Relaxed structures from a DFT study of Ta on Hf's site next to interstitial H in HfZrO4 (Pc)

They can include metastable forms and reference structures, such as a clean host or a free molecule. Learned potentials proposed many of the starting structures, and made any amorphous part.

A periodic cell (HHf23O96TaZr24), relaxed in HSE06:
145
Lattice="-5.2703 -10.0914 5.0721 -5.2277 5.0457 -10.1443 5.2845 -5.0457 -10.1443" pbc="T T T"
Zr -0.095 -1.201 -17.739
O -1.37 -4.861 -16.47
O -1.356 0.228 -16.46
O -0.686 -2.184 -15.936
Hf -2.425 -6.224 -15.207
Hf 0.213 -3.873 -15.214
Hf -2.41 -1.172 -15.203
O -3.809 -5.222 -13.955
O -1.164 -4.868 -13.945
O -3.781 -0.175 -13.94
O -1.152 0.163 -13.939
O -4.517 -7.889 -13.36
O -1.893 -7.216 -13.403
O -4.533 -2.873 -13.398
O 0.735 -2.866 -13.431
O -1.899 -2.186 -13.405
Zr -2.753 -8.895 -12.669
Zr -0.122 -6.227 -12.673
Zr -2.764 -3.882 -12.679
Zr 2.51 -3.86 -12.678
Zr -0.124 -1.199 -12.666
Zr -2.742 1.209 -12.685
Zr -5.477 -6.242 -12.612
O -4.006 -10.277 -11.399
O -1.377 -9.905 -11.411
O -4.008 -5.238 -11.408
O 1.24 -5.231 -11.397
O -1.378 -4.852 -11.397
O 3.855 -4.858 -11.387
O -3.996 -0.172 -11.403
O -1.383 0.187 -11.405
O -0.699 -7.233 -10.87
O -3.309 -2.85 -10.869
O 1.898 -2.838 -10.927
O -0.689 -2.184 -10.853
O -3.327 2.213 -10.884
O -3.319 -7.911 -10.838
O -5.904 -2.115 -10.815
O -5.906 -7.155 -10.75
Hf -2.429 -11.263 -10.155
Hf -5.039 -8.934 -10.111
Hf 0.2 -8.911 -10.148
Hf -2.429 -6.215 -10.141
Hf 2.834 -6.233 -10.136
Hf 0.202 -3.872 -10.14
Hf -5.022 -3.836 -10.119
Hf -2.424 -1.165 -10.144
Hf -5.054 1.17 -10.149
O -3.803 -10.266 -8.88
O -1.183 -9.902 -8.882
O -3.798 -5.216 -8.873
O 1.469 -5.215 -8.87
O -6.446 -4.9 -8.891
O -1.162 -4.866 -8.867
O 4.102 -4.943 -8.865
O -3.804 -0.18 -8.876
O -6.434 0.187 -8.871
O -1.176 0.182 -8.878
O -1.902 -12.276 -8.376
O -7.175 -7.229 -8.446
O -4.525 2.181 -8.354
O -4.533 -7.924 -8.311
O 0.718 -7.906 -8.342
O -1.909 -7.211 -8.324
O 3.345 -7.239 -8.323
O -4.53 -2.87 -8.296
O 0.761 -2.86 -8.314
O -7.164 -2.185 -8.333
O -1.892 -2.18 -8.333
Zr -0.131 -11.269 -7.632
Zr -2.759 -8.901 -7.598
Zr 2.485 -8.912 -7.597
Zr -5.406 -6.232 -7.619
Zr -0.135 -6.231 -7.585
Zr -8.025 -3.875 -7.608
Zr -2.756 -3.866 -7.586
Zr 2.506 -3.878 -7.619
Zr -5.401 -1.177 -7.598
Zr -0.139 -1.181 -7.606
Zr -2.761 1.183 -7.605
O -4.025 -10.267 -6.341
O 1.228 -10.273 -6.337
O -1.386 -9.9 -6.325
O -9.306 -5.199 -6.338
O -4.029 -5.236 -6.335
O 1.241 -5.201 -6.322
O -6.658 -4.867 -6.341
O -1.394 -4.865 -6.32
O -4.021 -0.186 -6.331
O -1.39 0.185 -6.332
O -0.704 -12.286 -5.904
O -3.331 -7.907 -5.78
O 1.906 -7.896 -5.785
O -5.984 -7.25 -5.833
O -0.704 -7.237 -5.786
O -8.601 -2.857 -5.776
O -3.32 -2.863 -5.778
O -5.964 -2.189 -5.79
O -0.692 -2.19 -5.796
O -3.345 2.197 -5.816
O 1.95 -2.819 -5.694
Hf -2.437 -11.286 -5.108
Hf -5.072 -8.916 -5.08
Hf 0.187 -8.929 -5.053
Hf -7.708 -6.205 -5.065
Hf -2.438 -6.227 -5.059
Hf -5.068 -3.869 -5.074
Hf -2.432 -1.175 -5.064
Hf 0.144 -13.916 -5.03
Hf 0.187 -3.863 -5.042
O -3.82 -10.307 -3.803
O -1.23 -9.953 -3.768
O -9.068 -5.203 -3.802
O -3.817 -5.228 -3.805
O -6.439 -4.867 -3.812
O -1.187 -4.873 -3.8
O -3.811 -0.175 -3.806
O -1.169 0.171 -3.798
O -1.79 -12.506 -3.556
O -4.545 -7.925 -3.274
O -7.172 -7.224 -3.279
O -1.917 -7.233 -3.25
O -4.553 -2.867 -3.267
O -1.923 -2.175 -3.264
O 0.682 -2.888 -3.225
Zr -2.788 -8.921 -2.532
Zr -5.402 -6.227 -2.536
Zr -0.143 -6.226 -2.514
Zr -2.782 -3.86 -2.533
Zr -0.146 -1.188 -2.514
H -2.295 -11.418 -1.878
O -4.04 -5.221 -1.266
O -1.411 -4.844 -1.262
O -4.036 -10.251 -1.227
O -1.348 -9.707 -1.145
O -3.359 -7.873 -0.739
O -5.984 -7.233 -0.74
O -3.354 -2.855 -0.728
O -0.726 -2.192 -0.722
Ta -2.413 -11.225 -0.109
Hf -5.085 -8.897 0.01
Hf -2.447 -6.216 0.001
O -3.775 -10.309 1.206
O -3.833 -5.221 1.261
O -4.549 -7.927 1.791

A periodic cell (HHf23O96TaZr24, charge -1, net moment 1 μB), relaxed in HSE06:
145
Lattice="-5.2703 -10.0914 5.0721 -5.2277 5.0457 -10.1443 5.2845 -5.0457 -10.1443" pbc="T T T"
Zr -0.114 -1.192 -17.725
O -1.378 -4.864 -16.467
O -1.405 0.068 -16.451
O -0.689 -2.219 -15.913
Hf -2.415 -6.238 -15.217
Hf 0.21 -3.878 -15.206
Hf -2.442 -1.191 -15.188
O -3.787 -5.209 -13.975
O -1.164 -4.865 -13.938
O -3.814 -0.199 -13.923
O -1.199 0.217 -13.931
O -4.468 -7.881 -13.492
O -1.89 -7.216 -13.394
O -4.515 -2.869 -13.414
O 0.732 -2.868 -13.408
O -1.894 -2.174 -13.382
Zr -5.397 -6.228 -12.758
Zr -2.766 -8.907 -12.68
Zr -0.122 -6.222 -12.664
Zr -2.754 -3.875 -12.667
Zr 2.506 -3.859 -12.672
Zr -0.125 -1.178 -12.678
Zr -2.785 1.156 -12.628
O -4.042 -10.231 -11.406
O -1.401 -9.901 -11.401
O -6.172 -7.572 -11.354
O -4.017 -5.255 -11.422
O 1.246 -5.225 -11.376
O -1.376 -4.851 -11.39
O 3.875 -4.858 -11.394
O -4.015 -0.194 -11.387
O -1.382 0.176 -11.392
O -0.714 -7.241 -10.87
O -3.324 -2.869 -10.861
O 1.926 -2.835 -10.907
O -5.951 -2.219 -10.864
O -3.392 -7.858 -10.842
O -0.676 -2.182 -10.841
O -3.312 2.162 -10.801
Hf -2.431 -11.267 -10.146
Hf -5.091 -8.878 -10.127
Hf 0.201 -8.907 -10.14
Hf -2.415 -6.205 -10.135
Hf 2.833 -6.198 -10.108
Hf -5.053 -3.897 -10.137
Hf 0.243 -3.853 -10.094
Hf -2.425 -1.185 -10.13
Hf -5.065 1.184 -10.127
Ta -7.406 -6.36 -9.997
H -5.633 -6.556 -9.601
O -3.823 -10.283 -8.9
O -1.179 -9.91 -8.888
O -3.785 -5.199 -8.872
O -1.15 -4.86 -8.863
O -3.808 -0.19 -8.866
O -6.434 0.183 -8.869
O -1.179 0.192 -8.876
O 1.505 -5.18 -8.833
O 4.121 -4.852 -8.844
O -6.502 -4.731 -8.816
O -1.912 -12.262 -8.346
O -4.55 -7.982 -8.253
O 0.722 -7.894 -8.342
O -1.904 -7.206 -8.333
O 3.356 -7.233 -8.337
O -4.537 -2.866 -8.332
O 0.764 -2.848 -8.282
O -1.907 -2.18 -8.339
O -7.184 -2.14 -8.306
O -4.548 2.163 -8.314
O -7.256 -7.131 -8.103
Zr -0.126 -11.283 -7.625
Zr -2.764 -8.899 -7.622
Zr 2.494 -8.915 -7.608
Zr -5.393 -6.214 -7.621
Zr -0.098 -6.19 -7.582
Zr -8.042 -3.887 -7.632
Zr -2.757 -3.853 -7.585
Zr -5.4 -1.192 -7.595
Zr -0.131 -1.163 -7.607
Zr -2.772 1.182 -7.605
Zr 2.608 -3.738 -7.49
O -4.021 -10.267 -6.361
O -1.372 -9.885 -6.355
O 1.233 -10.273 -6.346
O -9.274 -5.232 -6.346
O -4.012 -5.232 -6.333
O 1.227 -5.164 -6.297
O -1.396 -4.853 -6.319
O -6.634 -4.844 -6.312
O -4.031 -0.184 -6.32
O -1.428 0.181 -6.326
O -0.697 -12.281 -5.853
O -3.304 -7.914 -5.784
O 1.907 -7.89 -5.817
O -0.688 -7.209 -5.782
O -8.585 -2.857 -5.814
O -3.339 -2.855 -5.791
O -5.95 -2.18 -5.77
O -0.714 -2.181 -5.788
O -3.347 2.203 -5.801
O -5.932 -7.217 -5.75
O 1.923 -2.78 -5.66
Hf 0.193 -13.959 -5.082
Hf -2.448 -11.24 -5.139
Hf -5.056 -8.909 -5.072
Hf 0.188 -8.907 -5.086
Hf -7.676 -6.222 -5.076
Hf -2.442 -6.224 -5.06
Hf -5.073 -3.882 -5.067
Hf -2.448 -1.173 -5.064
Hf 0.172 -3.848 -5.037
O -3.81 -10.265 -3.846
O -1.199 -9.882 -3.815
O -9.061 -5.23 -3.809
O -3.822 -5.219 -3.801
O -6.449 -4.86 -3.789
O -1.205 -4.866 -3.794
O -3.818 -0.181 -3.787
O -1.189 0.18 -3.802
O -1.919 -12.261 -3.448
O -4.533 -7.91 -3.267
O -4.55 -2.864 -3.253
O -1.921 -2.18 -3.266
O -7.18 -7.216 -3.25
O -1.926 -7.225 -3.247
O 0.669 -2.918 -3.19
Zr -2.789 -8.94 -2.506
Zr -5.41 -6.239 -2.524
Zr -0.168 -6.24 -2.528
Zr -2.785 -3.857 -2.519
Zr -0.14 -1.184 -2.542
O -4.102 -10.202 -1.351
O -4.047 -5.22 -1.256
O -1.374 -10.013 -1.227
O -1.415 -4.871 -1.248
O -3.336 -7.901 -0.719
O -5.972 -7.241 -0.723
O -3.35 -2.838 -0.714
O -0.715 -2.18 -0.709
Hf -5.068 -8.954 -0.017
Hf -2.453 -6.232 0.015
O -3.816 -10.347 1.208
O -3.838 -5.216 1.258
O -4.558 -7.935 1.786

A periodic cell (HHf23O96TaZr24, charge -2), relaxed in HSE06:
145
Lattice="-5.2703 -10.0914 5.0721 -5.2277 5.0457 -10.1443 5.2845 -5.0457 -10.1443" pbc="T T T"
Zr -0.081 -1.271 -17.687
O -1.543 -5.051 -16.624
O -1.384 0.152 -16.468
O -0.744 -2.332 -16.007
Hf -2.421 -6.213 -15.217
Hf -2.39 -1.204 -15.221
Ta 0.578 -3.615 -14.922
H 0.811 -1.894 -14.482
O -1.134 -4.822 -14.047
O -3.785 -0.186 -13.97
O -1.141 0.159 -13.96
O -3.785 -5.221 -13.941
O -4.514 -7.911 -13.397
O -1.887 -7.217 -13.396
O -4.509 -2.865 -13.405
O -1.891 -2.155 -13.393
O 0.493 -3.19 -12.831
Zr -5.367 -6.233 -12.663
Zr -0.138 -6.187 -12.715
Zr -2.726 -3.868 -12.708
Zr 2.467 -3.853 -12.665
Zr -2.737 1.168 -12.703
Zr -2.746 -8.916 -12.629
Zr -0.092 -1.212 -12.65
O -4.062 -10.241 -11.353
O -1.422 -9.943 -11.371
O 1.29 -5.318 -11.377
O -4.007 -5.214 -11.402
O -1.377 -4.87 -11.435
O 3.922 -4.877 -11.405
O -3.997 -0.205 -11.427
O -1.36 0.168 -11.436
O -3.33 -7.868 -10.864
O -5.946 -7.225 -10.855
O -0.703 -7.244 -10.869
O -3.301 -2.868 -10.862
O -5.95 -2.197 -10.894
O -3.299 2.167 -10.907
O -0.681 -2.139 -10.758
O 1.999 -2.903 -10.721
Hf 0.235 -3.869 -10.196
Hf -5.065 1.157 -10.196
Hf -5.052 -8.894 -10.108
Hf 0.172 -8.925 -10.131
Hf -2.42 -6.203 -10.15
Hf 2.845 -6.227 -10.147
Hf -5.055 -3.854 -10.13
Hf -2.425 -1.183 -10.149
Hf -2.532 -11.377 -9.998
O -3.802 -5.208 -8.876
O 1.455 -5.231 -8.876
O -6.434 -4.873 -8.872
O 4.101 -4.894 -8.858
O -1.17 -4.839 -8.909
O -3.825 -0.21 -8.881
O -6.418 0.173 -8.923
O -1.178 0.173 -8.904
O -3.756 -10.119 -8.81
O -1.158 -9.901 -8.842
O -4.53 2.194 -8.492
O 3.351 -7.233 -8.354
O -7.154 -2.211 -8.376
O -4.531 -7.861 -8.311
O 0.696 -7.903 -8.338
O -7.159 -7.232 -8.35
O -1.912 -7.184 -8.338
O -4.552 -2.861 -8.326
O 0.705 -2.889 -8.308
O -1.934 -2.149 -8.302
O -1.975 -12.147 -8.125
Zr -2.796 1.16 -7.675
Zr -0.134 -11.261 -7.568
Zr -2.726 -8.863 -7.56
Zr 2.489 -8.901 -7.591
Zr -5.397 -6.212 -7.593
Zr -0.131 -6.204 -7.626
Zr -8.026 -3.855 -7.596
Zr 2.5 -3.883 -7.609
Zr -2.779 -3.843 -7.61
Zr -0.137 -1.195 -7.617
Zr -5.415 -1.142 -7.548
O -1.413 0.198 -6.36
O -4.009 -10.292 -6.3
O 1.163 -10.251 -6.302
O -1.402 -9.884 -6.287
O -9.271 -5.256 -6.319
O -4.021 -5.219 -6.321
O 1.228 -5.231 -6.339
O -6.66 -4.864 -6.316
O -1.398 -4.841 -6.347
O -4.05 -0.071 -6.271
O -3.442 2.335 -6.122
O -3.342 -7.888 -5.758
O 1.886 -7.897 -5.791
O -5.959 -7.239 -5.8
O -0.726 -7.223 -5.812
O -8.595 -2.858 -5.815
O 1.932 -2.864 -5.787
O -3.345 -2.835 -5.799
O -5.958 -2.217 -5.778
O -0.703 -2.174 -5.791
O -0.673 -12.266 -5.72
Hf -5.067 -8.917 -5.063
Hf 0.162 -8.901 -5.061
Hf -7.705 -6.237 -5.064
Hf -2.441 -6.194 -5.068
Hf 0.193 -3.865 -5.082
Hf -2.446 -1.156 -5.087
Hf 0.192 -13.984 -5.048
Hf -2.422 -11.277 -5.042
Hf -5.074 -3.874 -5.043
O -3.815 -10.267 -3.787
O -1.187 -9.912 -3.774
O -9.043 -5.22 -3.777
O -3.814 -5.228 -3.786
O -6.438 -4.879 -3.782
O -1.186 -4.868 -3.823
O -3.855 -0.239 -3.792
O -1.193 0.171 -3.827
O -7.155 -7.253 -3.305
O -1.916 -7.233 -3.282
O 0.709 -2.876 -3.276
O -1.93 -2.18 -3.288
O -1.923 -12.258 -3.21
O -4.564 -7.921 -3.231
O -4.559 -2.875 -3.244
Zr -2.785 -8.905 -2.519
Zr -5.453 -6.238 -2.482
Zr -0.155 -6.232 -2.55
Zr -2.797 -3.843 -2.516
Zr -0.158 -1.178 -2.541
O -4.041 -10.286 -1.255
O -1.42 -4.889 -1.293
O -1.415 -9.899 -1.243
O -4.064 -5.245 -1.243
O -0.74 -2.23 -0.788
O -3.369 -7.896 -0.721
O -3.335 -2.896 -0.696
O -6.048 -7.26 -0.641
Hf -2.455 -11.267 0.002
Hf -5.093 -8.927 0.003
Hf -2.455 -6.215 0.011
O -3.832 -10.27 1.273
O -3.823 -5.231 1.285
O -4.597 -7.924 1.819

A periodic cell (HHf23O96TaZr24), relaxed in DD-r2SCAN (20.5% exact exchange):
145
Lattice="-5.2573 -10.0683 5.0593 -5.2122 5.0342 -10.1186 5.2723 -5.0342 -10.1186" pbc="T T T"
Zr -0.09 -1.197 -17.692
O -1.356 -4.847 -16.427
O -1.341 0.23 -16.417
O -0.679 -2.176 -15.881
Hf -2.417 -6.209 -15.167
Hf 0.214 -3.867 -15.175
Hf -2.403 -1.167 -15.163
O -3.808 -5.224 -13.918
O -1.168 -4.849 -13.912
O -3.778 -0.185 -13.905
O -1.155 0.169 -13.906
O -1.893 -7.189 -13.356
O -4.528 -2.88 -13.351
O 0.726 -2.872 -13.386
O -1.9 -2.17 -13.358
O -4.507 -7.883 -13.315
Zr -2.732 1.202 -12.652
Zr -2.741 -8.877 -12.637
Zr -5.453 -6.225 -12.584
Zr -0.118 -6.212 -12.64
Zr -2.754 -3.875 -12.646
Zr 2.506 -3.853 -12.645
Zr -0.12 -1.195 -12.633
O -3.986 -10.256 -11.368
O -1.363 -9.879 -11.381
O -3.988 -5.231 -11.376
O 1.247 -5.224 -11.366
O -1.364 -4.837 -11.366
O 3.855 -4.844 -11.356
O -3.976 -0.177 -11.372
O -1.37 0.189 -11.374
O 1.897 -2.834 -10.888
O -3.304 -7.897 -10.795
O -0.691 -7.213 -10.827
O -3.295 -2.849 -10.827
O -0.682 -2.175 -10.81
O -5.885 -2.11 -10.773
O -3.313 2.203 -10.842
O -5.885 -7.136 -10.71
Hf -2.423 -11.235 -10.128
Hf -5.025 -8.914 -10.086
Hf 0.201 -8.893 -10.121
Hf -2.421 -6.199 -10.113
Hf 2.828 -6.217 -10.108
Hf 0.204 -3.865 -10.112
Hf -5.009 -3.831 -10.093
Hf -2.417 -1.161 -10.117
Hf -5.04 1.165 -10.123
O -3.801 -10.251 -8.858
O -1.187 -9.872 -8.862
O -3.795 -5.212 -8.852
O -6.438 -4.881 -8.873
O -3.8 -0.188 -8.854
O -6.423 0.193 -8.851
O -1.179 0.188 -8.857
O 1.461 -5.207 -8.848
O 4.087 -4.927 -8.843
O -1.165 -4.847 -8.845
O -7.16 -7.203 -8.41
O -1.904 -12.238 -8.345
O -4.527 -7.917 -8.279
O 0.71 -7.899 -8.31
O -1.91 -7.182 -8.29
O 3.329 -7.212 -8.288
O -4.526 -2.877 -8.264
O 0.755 -2.862 -8.28
O -7.153 -2.169 -8.299
O -1.894 -2.165 -8.3
O -4.52 2.163 -8.321
Zr -0.129 -11.242 -7.613
Zr -2.75 -8.882 -7.579
Zr 2.481 -8.893 -7.576
Zr -5.39 -6.217 -7.601
Zr -0.131 -6.215 -7.564
Zr -8.003 -3.867 -7.588
Zr -2.747 -3.86 -7.566
Zr 2.504 -3.867 -7.596
Zr -5.385 -1.174 -7.578
Zr -0.137 -1.176 -7.585
Zr -2.753 1.178 -7.585
O 1.234 -10.254 -6.318
O -4.006 -10.247 -6.323
O -1.374 -9.874 -6.309
O -9.273 -5.192 -6.318
O -4.009 -5.229 -6.317
O 1.247 -5.194 -6.303
O -6.631 -4.852 -6.325
O -1.38 -4.85 -6.302
O -4.002 -0.19 -6.313
O -1.38 0.188 -6.313
O -0.697 -12.256 -5.883
O -3.317 -7.894 -5.751
O 1.905 -7.884 -5.754
O -5.963 -7.23 -5.802
O -0.698 -7.217 -5.757
O -5.945 -2.181 -5.761
O -0.686 -2.181 -5.766
O -3.334 2.188 -5.788
O -8.574 -2.856 -5.746
O -3.308 -2.861 -5.749
O 1.948 -2.822 -5.655
Hf -2.429 -11.258 -5.096
Hf -5.058 -8.898 -5.066
Hf -7.688 -6.19 -5.052
Hf -5.054 -3.863 -5.06
Hf -2.426 -1.171 -5.05
Hf 0.142 -13.886 -5.016
Hf 0.185 -8.912 -5.039
Hf -2.432 -6.21 -5.047
Hf 0.185 -3.858 -5.027
O -3.814 -10.292 -3.794
O -1.232 -9.926 -3.762
O -9.051 -5.2 -3.793
O -3.814 -5.224 -3.797
O -1.193 -4.856 -3.791
O -6.431 -4.848 -3.804
O -3.81 -0.183 -3.798
O -1.175 0.178 -3.789
O -1.782 -12.472 -3.547
O -4.542 -7.918 -3.254
O -7.161 -7.197 -3.259
O -1.919 -7.207 -3.231
O -4.548 -2.872 -3.247
O 0.672 -2.894 -3.203
O -1.925 -2.159 -3.244
Zr -2.781 -8.9 -2.524
Zr -5.387 -6.212 -2.529
Zr -0.142 -6.211 -2.507
Zr -2.774 -3.853 -2.526
Zr -0.144 -1.184 -2.508
H -2.3 -11.408 -1.857
O -4.021 -5.214 -1.26
O -1.399 -4.831 -1.257
O -4.023 -10.229 -1.221
O -1.339 -9.69 -1.151
O -3.346 -7.86 -0.722
O -5.965 -7.213 -0.724
O -3.341 -2.854 -0.711
O -0.721 -2.184 -0.706
Ta -2.41 -11.202 -0.105
Hf -5.074 -8.879 0.011
Hf -2.442 -6.2 0.002
O -3.777 -10.296 1.205
O -3.831 -5.216 1.256
O -4.545 -7.92 1.797

A periodic cell (HHf23O96TaZr24, charge -1, net moment 1 μB), relaxed in DD-r2SCAN (20.5% exact exchange):
145
Lattice="-5.2573 -10.0683 5.0593 -5.2122 5.0342 -10.1186 5.2723 -5.0342 -10.1186" pbc="T T T"
Zr -0.109 -1.193 -17.683
O -1.361 -4.852 -16.428
O -1.389 0.063 -16.409
O -0.68 -2.214 -15.86
Hf -2.405 -6.222 -15.181
Hf 0.214 -3.875 -15.171
Hf -2.433 -1.19 -15.152
O -3.781 -5.206 -13.944
O -1.165 -4.85 -13.908
O -3.809 -0.207 -13.893
O -1.201 0.223 -13.903
O -4.458 -7.876 -13.452
O -1.89 -7.191 -13.353
O -4.508 -2.876 -13.372
O 0.725 -2.875 -13.367
O -1.895 -2.16 -13.339
Zr -2.753 -8.891 -12.652
Zr -5.379 -6.218 -12.729
Zr -0.118 -6.209 -12.635
Zr -2.743 -3.87 -12.638
Zr 2.502 -3.855 -12.643
Zr -0.121 -1.176 -12.649
Zr -2.773 1.154 -12.601
O -4.021 -10.214 -11.378
O -1.386 -9.879 -11.374
O -3.994 -5.251 -11.394
O 1.253 -5.219 -11.35
O -1.36 -4.838 -11.362
O 3.873 -4.847 -11.366
O -3.994 -0.2 -11.36
O -1.368 0.178 -11.366
O -6.159 -7.562 -11.325
O 1.925 -2.834 -10.872
O -3.38 -7.845 -10.805
O -0.708 -7.224 -10.833
O -3.31 -2.868 -10.824
O -5.93 -2.211 -10.825
O -0.669 -2.176 -10.803
O -3.298 2.151 -10.764
Hf -2.423 -11.243 -10.123
Hf -5.077 -8.865 -10.109
Hf 0.202 -8.892 -10.117
Hf -2.407 -6.19 -10.112
Hf 2.826 -6.185 -10.083
Hf -5.036 -3.891 -10.113
Hf 0.245 -3.849 -10.072
Hf -2.416 -1.182 -10.107
Hf -5.049 1.175 -10.105
Ta -7.405 -6.328 -9.976
H -5.638 -6.537 -9.579
O -3.82 -10.269 -8.883
O -1.183 -9.882 -8.871
O -3.779 -5.193 -8.854
O -6.423 0.186 -8.853
O -1.18 0.195 -8.859
O 1.494 -5.18 -8.815
O -1.152 -4.844 -8.845
O 4.105 -4.837 -8.824
O -6.49 -4.708 -8.8
O -3.802 -0.199 -8.849
O -1.914 -12.225 -8.317
O 0.714 -7.89 -8.313
O -1.905 -7.181 -8.303
O 3.342 -7.21 -8.308
O -4.529 -2.87 -8.303
O 0.758 -2.856 -8.254
O -1.905 -2.167 -8.309
O -7.173 -2.123 -8.274
O -4.541 2.142 -8.284
O -4.546 -7.973 -8.231
O -7.247 -7.104 -8.078
Zr -0.125 -11.258 -7.61
Zr -2.756 -8.881 -7.606
Zr 2.489 -8.899 -7.592
Zr -5.379 -6.2 -7.607
Zr -0.095 -6.177 -7.567
Zr -8.019 -3.876 -7.609
Zr -2.746 -3.848 -7.568
Zr -5.382 -1.189 -7.578
Zr -0.124 -1.164 -7.59
Zr -2.76 1.174 -7.589
Zr 2.606 -3.73 -7.465
O 1.239 -10.256 -6.332
O -4.003 -10.248 -6.346
O -1.36 -9.861 -6.342
O -9.242 -5.226 -6.328
O -3.993 -5.227 -6.32
O 1.234 -5.161 -6.283
O -6.609 -4.832 -6.298
O -1.382 -4.842 -6.305
O -4.007 -0.191 -6.307
O -1.406 0.183 -6.313
O -0.691 -12.252 -5.83
O -3.292 -7.903 -5.759
O 1.907 -7.88 -5.792
O -0.682 -7.192 -5.757
O -8.558 -2.856 -5.787
O -3.325 -2.856 -5.763
O -0.71 -2.177 -5.763
O -3.332 2.191 -5.777
O -5.913 -7.199 -5.726
O -5.93 -2.174 -5.745
O 1.913 -2.786 -5.633
Hf 0.191 -13.932 -5.07
Hf -2.441 -11.216 -5.129
Hf -5.043 -8.893 -5.061
Hf 0.188 -8.892 -5.076
Hf -7.657 -6.208 -5.066
Hf -2.436 -6.211 -5.051
Hf -5.059 -3.878 -5.056
Hf -2.438 -1.171 -5.054
Hf 0.172 -3.846 -5.027
O -3.807 -10.252 -3.838
O -1.202 -9.857 -3.811
O -9.044 -5.23 -3.802
O -3.82 -5.22 -3.796
O -1.211 -4.852 -3.789
O -6.439 -4.844 -3.785
O -3.814 -0.192 -3.783
O -1.192 0.185 -3.798
O -1.92 -12.226 -3.436
O -4.528 -7.91 -3.247
O -7.167 -7.193 -3.234
O -1.928 -7.203 -3.231
O -4.546 -2.873 -3.236
O 0.658 -2.925 -3.173
O -1.924 -2.166 -3.249
Zr -2.775 -8.925 -2.503
Zr -5.393 -6.227 -2.52
Zr -0.165 -6.227 -2.524
Zr -2.775 -3.853 -2.516
Zr -0.14 -1.183 -2.535
O -4.064 -10.206 -1.335
O -4.026 -5.216 -1.254
O -1.355 -9.987 -1.227
O -1.403 -4.859 -1.246
O -3.323 -7.894 -0.707
O -5.951 -7.225 -0.708
O -3.338 -2.838 -0.701
O -0.71 -2.175 -0.694
Hf -5.051 -8.941 -0.019
Hf -2.447 -6.218 0.012
O -3.817 -10.331 1.208
O -3.836 -5.214 1.25
O -4.555 -7.93 1.788
